Simulation summary

formula & symmetry & theory & E$_f$ [eV atom⁻¹] \\
\hline
AuWSe$_3$ & P2$_1$/m, monoclinic & r²SCAN+rVV10 & -0.4 \\
GeSi2O2 & P2 & r²SCAN & -1.8 \\
GaMoSbSe$_5$ & P$\bar{1}$, triclinic & r²SCAN+rVV10 & -0.5 \\
antifluorite Be$_2$Si & - & r²SCAN & 0.3 \\